DFT results

| Compound | Symmetry | Case | lab value | Functional | Remark | Result |
|---|---|---|---|---|---|---|
| rhombohedral In7PAs4Sb2 | #160 | - | - | MS1 | doubtful: it includes the strain energy of another functional's geometry | formation enthalpy -0.19 eV per atom |
| rhombohedral GeSi3 | #148 | -0.5% strain applied along the [0001] axis | - | r²SCAN | - | atomic volume 18.9 Å3/atom |
| Hf2Co | I4/mcm | - | - | PBEsol | - | mean density of states in a window of roughly ±0.4 eV centred on EF 1.028 states/eV per atom; highest Γ-point phonon frequency of the simulation cell 239.3 cm-1 |
| trigonal AlGa2N2Sb | #156 | - | - | SCAN | doubtful: it includes the strain energy of another functional's geometry | formation enthalpy -0.49 eV per atom |
| orthorhombic RhCuIr2Ba2B4 | #21 | - | - | r²SCAN | - | crystallographic density Dx 8.348 g/cm^3; ⟨dNN⟩ 2.351 angstrom; lattice parameter a 5.437 angstrom; lattice constant b 11.70 angstrom; length of lattice vector c 5.434 angstrom; mean distance d_avg of the 4 nearest atoms from the Cu site 2.135 angstrom |
| tetragonal InTiSb | #129 | - | - | HSE06 | - | mean density of states in a window of roughly ±0.2 eV centred on EF 0.703 states/eV per atom |
| Na2Ca2AsP | P-4m2 | - | - | PBEsol | - | one-third of the trace of the high-frequency dielectric tensor 6.313; polarization-averaged long-wavelength refractive index 2.513; double refraction (ne − no) 0.002 |
| SnTeSe4 | C2/m | - | - | HSE06+D3(BJ) | - | calculated E_gap 0.50 eV |
| Ti3InGa2 | P4/mmm | - | - | r²SCAN | - | crystallographic density Dx 6.629 g/cm^3; ⟨dNN⟩ 2.783 angstrom; lattice parameter a 2.878 angstrom; length of lattice vector c 12.04 angstrom; mean distance d_avg of the 12 nearest atoms from the Ga site 2.808 angstrom |
| monoclinic Al2In2SSe3 | #8 | - | - | r2SCAN+D3(BJ) | - | calculated E_gap 1.66 eV |
| orthorhombic Sn3PbS4 | #65 | - | - | r²SCAN | - | atomic volume 25.0 Å3/atom |
| CdSnSe | P3m1 | - | - | HSE06 | - | elastic tensor component C13 34.92 GPa; elastic tensor component C33 68.22 GPa; elastic tensor component C44 24.99 GPa; isotropic Poisson ratio (VRH) 0.310; polycrystalline longitudinal sound velocity 3.128 km s⁻¹; speed of sound (shear waves, polycrystal) 1.642 km s⁻¹ |
| Pd5Mg | Cmmm | - | - | PBEsol | - | lowest Γ-point phonon frequency excluding acoustic modes (imaginary reported as negative) 125.5 cm-1 |
| cubic AlCuAuZr | #216 | lattice fixed to that of ZrNiCuAl | - | r²SCAN | - | mean density of states in a window of roughly ±0.2 eV centred on EF 0.306 states/eV per atom; Drude plasma energy ħω_p averaged over directions 5.586 eV; bulk resistivity × MFP, directional mean 12.45 10⁻¹⁶ Ω m² |
| cubic AlRhZrCa | #216 | - | - | PBEsol | - | formation enthalpy -0.40 eV per atom |
| hexagonal RuTiNbC | #187 | - | - | PBEsol | - | calculated E_gap 0.00 eV |
| Sc5Ru | C2/m | - | - | PBEsol | - | K0 68 GPa |
| orthorhombic NiZr3O | #63 | -1% biaxial strain parallel to (001) | - | optB88-vdW | - | mean density of states in a window of roughly ±0.2 eV centred on EF 0.676 states/eV per atom |
| Ti4PAsBiSb | P2/m | - | - | HSE06 | - | formation enthalpy -0.74 eV per atom |
| cubic TaFeF6 | #225 | +1% strain applied along the [001] axis | - | PBEsol | - | lowest Γ-point phonon frequency excluding acoustic modes (imaginary reported as negative) 38.85 cm-1 |
| Hg2SnGeAs2P2 | C2 | - | - | PBEsol | - | atomic volume 25.0 Å3/atom |
| cubic In3AlN4 | #215 | - | - | r²SCAN | - | double refraction (ne − no) 0.000 |
| 2H-CuYO2 | - | - | - | PET-OMat-S (machine-learned potential) | - | atomic volume 15.6 Å3/atom |
| orthorhombic Al2K2Po3Te | #42 | - | - | r²SCAN | - | atomic volume 34.7 Å3/atom |
| cubic AlAuYLi | #216 | - | - | HSE06 | - | conduction-band effective mass 0.48 m₀ |
| tetragonal Zn3Co | #139 | lattice fixed to that of CoPt3 | - | WC | - | calculated E_gap 0.00 eV |
| sphalerite zinc selenide | - | - | band gap 2.7 eV (bulk) | GW (G₀W₀@HSE06) | - | calculated E_gap 2.92 eV |
| HfV5 | Cmmm | - | - | BLYP | - | mean density of states in a window of roughly ±0.2 eV centred on EF 1.700 states/eV per atom |
| hexagonal Na3Sb | P63/mmc | at 8 GPa | Na3Sb (hexagonal, P63/mmc): band gap 1.1 eV (n-type photocathode) | LDA (VWN) | - | calculated direct band gap 1.003 eV |
| L12 Cu3Al | Pm-3m | - | - | BEEF-vdW | - | atomic volume 12.8 Å3/atom |
| tetragonal Ti2Ta2GeSi | #99 | - | - | vdW-DF-cx | - | formation enthalpy -0.53 eV per atom |
| orthorhombic ZnCd2Mg2Se5 | #44 | - | - | HLE17 | - | conduction-band effective mass 0.20 m₀ |